Computed values

We ran r²SCAN ΔSCF on r²SCAN+rVV10 geometries on a Cl atom (bonded to Si; Cl-Si 2.03 Å; one of 4 alike) of intact adsorbed Si2Cl6 on Al2O3 (amorphous, 7.2 surface OH per nm²) (surface coverage 0.90 nm⁻²) (remark: not checked against measurements; one small patch, and a learned potential made the glass; the surface is metastable, as it has a lower form; a bond of the surface opens) and found that its Cl 2p3/2 core-electron binding energy shift (ΔCEBE) relative to Cl bound to Si in an isolated Si2Cl6 molecule is -1.65 eV, its initial-state component of the Cl 2p3/2 binding energy shift with respect to Cl bound to Si in gaseous Si2Cl6 is -0.91 eV and its final-state effect on the Cl 2p3/2 core-electron binding energy shift from Cl bonded to Si in gaseous Si2Cl6 is -0.74 eV.
When a Cl atom (bonded to 3 Mo of the surface) of adsorbed atomic Cl on 0.5 ML O(3-fold hollow)/Mo(110)-(2×1) (surface coverage 0.89 nm⁻²) is calculated with PBEsol ΔSCF on r²SCAN+rVV10 geometries (remark: not checked against measurements), the chemical shift of the chlorine 2p3/2 binding energy relative to chlorine bonded to hydrogen in HCl vapour, corrected by adding the work function of the adsorbate-free surface is -3.23 eV.
When a Cl atom (bonded to Al, and to Ru of the surface) of intact adsorbed AlMe2Cl on bare Ru(0001) slab (surface coverage 0.99 nm⁻²) is calculated with PBEsol ΔSCF on r²SCAN+rVV10 geometries (remark: not checked against measurements; at best metastable, as a reacted form is lower), the core-level Cl 2p3/2 binding-energy shift (relative to Cl bonded to Al in gaseous AlMe2Cl, after adding the adsorbate-free surface's work function) is -1.23 eV.
When a Cl atom (bonded to Al, and to Si of the surface) of intact adsorbed AlMe2Cl on bare Si(100), with buckled dimers (p(2×2)) (coverage 0.85 per nm²) is calculated with HSE06 ΔSCF on r²SCAN+rVV10 geometries (remark: not checked against measurements; partly dissociated, with a bond stretched by over 18%; at best metastable, as a reacted form is lower), the core-level Cl 2p3/2 binding-energy shift (relative to Cl bonded to Al in gaseous AlMe2Cl) is -0.79 eV.
We ran r²SCAN ΔSCF on r²SCAN+rVV10 geometries on a Cl atom (bonded to Ta, and to Hf of the surface) of intact adsorbed TaCl5 on HfO2 (amorphous, 6.7 surface OH per nm²) (surface coverage 0.84 nm⁻²) (remark: not checked against measurements; one small patch, and a learned potential made the glass; a bond of the surface opens) and found that its Cl 2p3/2 core-level shift relative to Cl bonded to Ta in gas-phase TaCl5 (heavy-atom neighbor at 2.27 Å) is -2.93 eV, its initial-state part of the Cl 2p3/2 shift (relative to Cl bonded to Ta in gaseous TaCl5, 2.27 Å from its heavy neighbour) is -2.02 eV and its final-state (screening) part of the Cl 2p3/2 shift (relative to Cl bonded to Ta in gaseous TaCl5, 2.27 Å from its heavy neighbour) is -0.91 eV.
We ran r²SCAN ΔSCF on r²SCAN+rVV10 geometries on a Cl atom (bonded to 3 Co of the surface; one of 2 alike) of reacted Cl2 (split into 2 × Cl (on Co)) on bare Co(0001) slab (surface coverage 1.19 nm⁻²) (remark: not checked against measurements; other products may be lower) and found that its Cl 2p3/2 XPS BE shift (ref. Cl bonded to Cl in Cl2 gas, adsorbate-free surface WF added) is -4.24 eV, its Cl 2p3/2 BE shift due to initial-state effects (reference: Cl attached to one Cl in an isolated Cl2 molecule, after addition of the work function of the surface without adsorbate) is -0.56 eV and its final-state term of the Cl 2p3/2 CLS (ref. Cl bound to Cl in gas-phase Cl2, adsorbate-free surface WF added) is -3.68 eV.
When a Cl atom (bonded to B; accepting 2 H bonds from O) of intact adsorbed BCl3 on amorphous InGaZnO4 with 6.9 OH per nm² (coverage 0.86 per nm²) is calculated with PBEsol ΔSCF on r²SCAN+rVV10 geometries (remark: not checked against measurements; one small patch, and a learned potential made the glass; the surface is metastable, as it has a lower form; a bond of the surface opens), the Cl 2p3/2 core-electron binding energy shift (ΔCEBE) relative to Cl bound to B in an isolated BCl3 molecule is -2.82 eV.
We ran r²SCAN ΔSCF on r²SCAN+rVV10 geometries on a Cl atom (in Cl3HMoO; bonded to Mo; one of 3 alike) of the adsorbed product of the step O-MoCl4* + H2O → O-MoCl3(OH)* + HCl (earlier: MoCl5 binds at O-H and loses Cl as HCl) on OH-terminated α-cristobalite SiO2(101) bearing 4.9 single Si–OH groups per square nanometer (surface coverage 0.61 nm⁻²) (remark: not checked against measurements; the product may have lower forms) and found that its Cl 2p3/2 core-electron binding energy shift (ΔCEBE) relative to Cl bound to H in an isolated HCl molecule is -2.76 eV, its initial-state component of the Cl 2p3/2 binding energy shift with respect to Cl bound to H in gaseous HCl is -0.11 eV and its final-state effect on the Cl 2p3/2 core-electron binding energy shift from Cl bonded to H in gaseous HCl is -2.65 eV.
When a Cl atom (in Cl3Si; bonded to Si; one of 2 alike) of reacted Si2Cl6 (split into Cl2Si (on Ir), Cl3Si (on Ir) and Cl (on Ir)) on bare Ir(111) slab (surface coverage 0.98 nm⁻²) is calculated with r²SCAN ΔSCF on r²SCAN+rVV10 geometries (remark: not checked against measurements; other products may be lower), the chemical shift of the chlorine 2p3/2 binding energy relative to chlorine bonded to silicon in Si2Cl6 vapour, corrected by adding the work function of the adsorbate-free surface is -2.01 eV, the Cl 2p3/2 CLS in the initial-state approximation, relative to Cl bonded to Si in gas-phase Si2Cl6, after addition of the adsorbate-free slab's work function is -0.10 eV and the final-state term of ΔBE(Cl 2p3/2) vs. Cl bonded to Si in gas-phase Si2Cl6, after adding the work function Φ of the adsorbate-free surface is -1.91 eV.
We ran RPBE ΔSCF on r²SCAN+rVV10 geometries on a Cl atom (in Cl3Ti; bonded to Ti, and to Ru of the surface; one of 3 alike) of reacted TiCl4 (split into Cl3Ti (on Al and Ru) and Cl (on Al and Ru)) on bare RuAl(110) (coverage 1.00 per nm²) (remark: not checked against measurements; other products may be lower) and found that its chemical shift of the chlorine 2p3/2 binding energy relative to chlorine bonded to titanium in TiCl4 vapour, corrected by adding the work function of the adsorbate-free surface is -2.59 eV.
When a Cl atom (bonded to Al, and to Cu of the surface; one of 2 alike) of intact adsorbed AlCl3 on bare Cu(111) slab (surface coverage 1.14 nm⁻²) is calculated with r²SCAN ΔSCF on r²SCAN+rVV10 geometries (remark: not checked against measurements), the chemical shift of the chlorine 2p3/2 binding energy relative to chlorine bonded to aluminum in AlCl3 vapour, corrected by adding the work function of the adsorbate-free surface is -3.04 eV, the Cl 2p3/2 CLS in the initial-state approximation, relative to Cl bonded to Al in gas-phase AlCl3, after addition of the adsorbate-free slab's work function is -0.10 eV and the final-state term of ΔBE(Cl 2p3/2) vs. Cl bonded to Al in gas-phase AlCl3, after adding the work function Φ of the adsorbate-free surface is -2.94 eV.
When a Cl atom (in Cl2Si; bonded to Si, and to Rh of the surface; one of 2 alike) of reacted Si2Cl6 (split into 2 × Cl2Si (on Rh) and 2 × Cl (on Rh)) on bare Rh(111) slab (surface coverage 1.01 nm⁻²) is calculated with RPBE ΔSCF on r²SCAN+rVV10 geometries (remark: not checked against measurements; other products may be lower), the chemical shift of the chlorine 2p3/2 binding energy relative to chlorine bonded to silicon in Si2Cl6 vapour, corrected by adding the work function of the adsorbate-free surface is -2.56 eV.